Crystal  Symmetry  Case  Functional  Remark  Result
reaction Ni(tmeda)(CH3)Cl* → Ni(tmeda)Cl* + CH3* on Al-terminated NiAl(100)  -  tmeda: tetramethylethylenediamine  harmonic transition-state theory on r2SCAN+rVV10//rev-vdW-DF2  the same calculation in rev-vdW-DF2 missed its lab check on barriers; the saddle has no imaginary mode on a rigid slab  log10 of the backward rate constant in s⁻¹ (300 °C, per site at unit coverages) -1.5
SiH3N(CH3)2(ads) → N(CH3)2(ads) + SiH3(ads) on CoSi(100) (Co/Si termination, Co precoverage 20.5 nm⁻²)  -  cell cross-section 1.17 nm^2  optB88-vdW//rev-vdW-DF2  the same calculation in rev-vdW-DF2 missed its lab check on clean surfaces' barriers; only an estimate, as no saddle converged; a reactant or product has no intact minimum  energy of the transition state relative to the gas-phase reactant -1.72 eV; energy of the transition state less that on the clean surface, both relative to the gas -0.77 eV
cubic ZnSe  -  vacancy-N pair (V_Se–N_Se), charge +1, atom: Se with 4 Zn at 2.37 to 2.50 Å, 4.0 Å from the defect  HSE06 ΔSCF on r2SCAN geometries  such values missed their lab check, which had only other elements  core-level Se 3d binding-energy shift (relative to the perfect crystal) 0.54 eV
a shorted capacitor of polar (Pca21) Hf0.5Zr0.5O2 (001) between N-ended TiN(111) electrodes  -  8 cation planes thick, ordered alloy, rock-salt TiN strained to fit the film, abrupt single-domain model, polarization counted from cubic fluorite, with 1/2 O added for each outermost cation at its top interface, polarized away from the top interface  HSE06 band edges on the r2SCAN+rVV10 line-up  this method missed its lab check; an electrode reconstructed  electron barrier (interface that the polarization points away from) 3.63 eV; electron barrier (interface that the polarization points toward) 4.84 eV; hole barrier (interface that the polarization points away from) 2.18 eV; hole barrier (interface that the polarization points toward) 0.97 eV
antipolar orthorhombic (Pbca) ZrO2 with Ce on 12.5% of the cation sites  -  clamped to the polar phase's (111) plane at +2% biaxial strain, in its own lowest orientation, one quasi-random Zr28Ce4O64 cell  r2SCAN+rVV10  not checked against measurements  shortest edge of the pseudocubic cell 5.145 Å; middle edge of the pseudocubic cell 5.176 Å; longest edge of the pseudocubic cell 5.339 Å
amorphous indium gallium zinc oxide with an atomic ratio of In:Ga:Zn = 2:1:3  -  O atom (bonded to 1 Ga and 2 Zn; 2.87 Å from the defect) at an O vacancy holding one H (charge +1; as H on metal; the missing O was bonded to 1 Ga and 2 Zn; nearest metals Ga at 1.8 Å, Zn at 1.9 Å, Zn at 2.1 Å, Zn at 2.9 Å and Ga at 3.3 Å)  HSE06 on r2SCAN geometries  such values missed their lab check; a learned potential made the glass  quadrupole coupling C_Q of ¹⁷O 3.95 MHz
amorphous indium gallium zinc oxide with an atomic ratio of In:Ga:Zn = 3:1:2  -  O atom (of a hydroxyl; neighbours Zn at 2.00 Å (which has 4 O), In at 2.21 Å (5 O), In at 2.27 Å (6 O); H at 0.971 Å; 0.97 Å from the defect) at interstitial H (charge +1; as a hydroxyl; nearest metals Zn at 2.2 Å, Ga at 2.5 Å, In at 2.6 Å, In at 2.9 Å and In at 2.9 Å), convolved with a 1 eV broadening function, energies calibrated on the observed peak of ZnO  r2SCAN with half a core hole  such values missed their lab check; a learned potential made the glass  onset of the O K-edge absorption (where the cross-section reaches 0.25 Mb) 533.91 eV; centroid of the O K-edge absorption (over 528 to 548 eV) 539.94 eV; peak energy of the O K-edge absorption (1st of 2 peaks) 538.2 eV; peak energy of the O K-edge absorption (2nd of 2 peaks) 540.1 eV
elementary step SiH3SiH* → SiH3* + SiH* on CoSi2(110) with mixed Co/Si termination  -  -  r2SCAN+rVV10//rev-vdW-DF2  the same calculation in rev-vdW-DF2 missed its lab check; the barrier may be far too high, as the path may not begin at the reactant's lowest pose  activation barrier from the adsorbed reactant 1.16 eV
hydroxylated monoclinic HfO2(-111), with 2.3 terminal OH and 2.3 bridging OH per nm²  -  Al atom (in C3H8AlO2; bonded to 2 O, and to 2 O of the surface) of the adsorbed product of the step O-AlMe(OiPr)* + H2O → O-Al(OH)(OiPr)* + CH4 (earlier: AlMe2(OiPr) monomer binds at O-H and loses Me as CH4), coverage 0.76 per nm²  r2SCAN on r2SCAN+rVV10 geometries  the product may have lower forms  Bader charge of Al (ground state) 2.47 e; Bader charge of Al (with the core hole, counting its charge) 2.96 e; adsorbate's gain of Bader electrons with the core hole (which overstates the charge transfer) 0.29
amorphous Ga-Zn-O with Ga:Zn = 1:2  -  O atom (neighbours Ga at 1.88 Å (which has 5 O), Zn at 1.97 Å (4 O), Zn at 1.98 Å (3 O), Zn at 1.98 Å (3 O); 2.61 Å from the defect) at an O vacancy (charge 0; the missing O was bonded to 1 Ga and 2 Zn; nearest metals Ga at 1.5 Å, Zn at 1.5 Å, Zn at 2.1 Å, Ga at 3.2 Å and Zn at 3.4 Å)  r2SCAN with a full core hole  such values missed their lab check; a learned potential made the glass  shift of the onset of the O K-edge absorption (relative to the same atom without the defect) -0.98 eV; shift of the centroid of the O K-edge absorption (relative to the same atom without the defect) 0.10 eV
Re  #194  vacancy-mediated migration of La, substitutional on the Re site, paired with V_Re  RPBE on r2SCAN geometries  not checked against measurements  migration barrier (in all three dimensions) 2.49 eV; top of the highest hop in which the guest moves (above the lowest guest-vacancy pair) 2.49 eV
alpha-Al2O3  R-3c  Ge on Al's site next to Mg on Al's site, in its lowest form at each charge  r2SCAN  the pair may not be bound; its two charges lie on unlike sites or axes; not checked against measurements  transition level above valence band (0/-2) 5.29 eV; pressure coefficient of the transition level's height above the valence band (0/-2) 37 meV/GPa; pressure coefficient of the transition level's depth below the conduction band (0/-2) 12 meV/GPa